Computed values

Within WC, a (100) film of CrP2 (thickness ~7 Å, W replacing the outermost Cr atoms) (remark: doubtful: the pseudopotential, basis or grid may have caused an error) is found to have a workfunction of 4.86 eV.

AlGaIn4Se4Te2 [Cm] was studied in rev-vdW-DF2, where its energy relative to the composition-weighted average of In2GaTeSe2 and In2AlTeSe2 in their Cm forms equals 6.508 meV per atom.

Within r2SCAN+D3(BJ)+SOC, Br2CsFSn [P2_1/m] is found to have a theoretical smallest valence-to-conduction band gap at the same k-point of 3.155 eV.

The (11-20) surface of Mg2Ti4CN [P-3m1] (4.6 Å film) was studied in r²SCAN, where its mean nearest-neighbour distance equals 2.247 angstrom, its height difference between the highest and lowest nuclei in the film equals 3.072 angstrom and its shortest interatomic contact equals 1.923 angstrom.

Within HSE12s, a (11-20)-oriented F6InMoZn surface [P312] (film thickness 11.0 Å) is found to have a largest single-site spin moment (m_max) of 2.642 Bohr magnetons.

Within HISS, a (100)-oriented MoRhZr6 surface [I4/mmm] (film thickness 11.6 Å) is found to have a DOS within ~0.2 eV of EF of 0.849 states/eV per atom.

Within optB88-vdW, a (110)-oriented C2HfNTi2 surface [I4mm] (film thickness 8.8 Å) (remark: doubtful: it includes the strain energy of another functional's geometry) is found to have a surface energy of 1.67 J m-2.

Within r²SCAN, a (100)-oriented Ga2Nb2Ti surface [P4/mbm] (film thickness 13.6 Å) is found to have a theoretical energy gap of 0.00 eV.

Within GAM, a (001)-oriented AuNiSn4 surface [P2_1/c] (film thickness 13.2 Å) is found to have a workfunction of 4.12 eV.

Within mBEEF, a neutral O vacancy defect (Vac(O)) in BaIrO6Sb [P312] (supercell of 27 atoms) is found to have a net spin magnetisation per cell of 4 Bohr magnetons and a largest single-site spin moment (m_max) of 1.050 Bohr magnetons.

Within r²SCAN, CuSc4Zr [P4/mmm] is found to have a lattice parameter along the a axis of 3.206 angstrom and a unit-cell parameter c of 12.94 angstrom.

Within HSE06, Al3BaCu6Eu2 [C2/m] is found to have an E_form of -0.23 eV per atom.

Within GGA-PBEsol, B4Co3Fe [Cmc2_1] is found to have a DOS within ~0.4 eV of EF of 0.774 states/eV per atom, a spin polarisation near the Fermi level of -21.56 %, a largest single-site spin moment (m_max) of 0.425 Bohr magnetons and an energy relative to the composition-weighted average of FeB and CoB in their Pnma forms of 20.61 meV per atom.

Within HSE06, Zn substituting for Al in Ir3RhAl4 [I4/mmm] (1 in 16) is found to have a DOS within ~0.4 eV of EF of 0.137 states/eV per atom.

Within LDA, SbTeY2 [P4/mmm] (remark: doubtful: it includes the strain energy of another functional's geometry) is found to have an E_form of -1.34 eV per atom.

As measured, GeMn3 (phase not stated) has a band gap of 0 eV (a metal, no gap). GeMn3 [R-3m] was studied in PBEsol+DMFT, where its theoretical energy gap equals 0.00 eV.